| Crystal | Symmetry | Case | Method | Remark | Result |
|---|---|---|---|---|---|
| AlN | F-43m | slip by 1/2[1-10] on (111), in the shuffle set | LDA on r2SCAN geometries | not checked against measurements | unstable stacking fault energy (relaxed only along the normal) 2502 mJ/m² |
| V2AlC (vanadium aluminum carbide) | #194 | shear displacement of 1/3[11-20] across the (0001) slip plane, cut between adjacent atomic planes with a spacing of 2.16 Å | RPBE on r2SCAN geometries | not checked against measurements | unstable stacking fault energy (relaxed only along the normal) 1567 mJ/m² |
| InP (indium phosphide) | #186 | shear displacement of 1/3[-12-10] across the (10-10) slip plane, cut between adjacent atomic planes with a spacing of 2.41 Å | r2SCAN | not checked against measurements | unstable stacking fault energy (also relaxed sideways) 961 mJ/m²; fraction of the slip at the energy's maximum (also relaxed sideways) 0.5 |
| ZnTe | F-43m | slip by 1/6[11-2] on (111), in the glide set, under 3% compressive strain along the plane's normal, counting the work against that constant stress | HSE06 on r2SCAN geometries | not checked against measurements | unstable stacking fault energy (relaxed only along the normal) 709 mJ/m²; fault energy after the whole slip (relaxed only along the normal) 28.2 mJ/m² |
| GaSb (gallium antimonide) | #216 | shear displacement of 1/2[1-10] across the (111) slip plane, shuffle set, p = 2×10²⁰ cm⁻³ | LDA on r2SCAN geometries | not checked against measurements | unstable stacking fault energy (also relaxed sideways) 836 mJ/m² |
| Cu3Ge (copper germanide) | #59 | slip along [100] on the (010) plane, cut between planes with d = 2.08 Å, axes chosen so that a > c > b | r2SCAN | not checked against measurements | unstable stacking fault energy (also relaxed sideways) 444 mJ/m²; fraction of the slip at the energy's maximum (also relaxed sideways) 0.38 |
| BAs (boron arsenide) | #216 | shear displacement of 1/2[1-10] across the (111) slip plane, shuffle set, ε_xx = ε_yy = +2% with x and y in the slip plane | LDA on r2SCAN geometries | not checked against measurements | unstable stacking fault energy (also relaxed sideways) 2821 mJ/m² |
| NbP (niobium phosphide) | #109 | slip along [100] on the (010) plane, cut between adjacent atomic planes with a spacing of 1.67 Å | r2SCAN | not checked against measurements | unstable stacking fault energy (relaxed only along the normal) 2510 mJ/m²; fraction of the slip at the energy's maximum (relaxed only along the normal) 0.5; greatest restoring stress (relaxed only along the normal) 26.06 GPa |
| C (carbon) | #227 | shear displacement of 1/6[11-2] across the (111) slip plane, glide-set plane, stretched 3% along the slip-plane normal, with the work term of that constant normal stress included in the energy | LDA on r2SCAN geometries | not checked against measurements | unstable stacking fault energy (relaxed only along the normal) 5479 mJ/m²; fault energy after the whole slip (relaxed only along the normal) 91.4 mJ/m² |
| PtAl2 | Fm-3m | slip by 1/2[1-10] on (110), between atomic planes 2.09 Å apart | PBEsol on r2SCAN geometries | not checked against measurements | unstable stacking fault energy (also relaxed sideways) 834 mJ/m² |
| NiSi2 (nickel disilicide) | #225 | shear displacement of 1/2[1-10] across the (111) slip plane, glide-plane interlayer distance 1.58 Å, biaxially stretched by 2% parallel to the slip plane | LDA on r2SCAN geometries | not checked against measurements | unstable stacking fault energy (relaxed only along the normal) 1191 mJ/m² |
| Cu3Au | #221 | shear displacement of 1/2[1-10] across the (111) slip plane, slip between atomic layers 2.19 Å apart, 2% in-plane biaxial compression | PBEsol on r2SCAN geometries | not checked against measurements | unstable stacking fault energy (also relaxed sideways) 275 mJ/m² |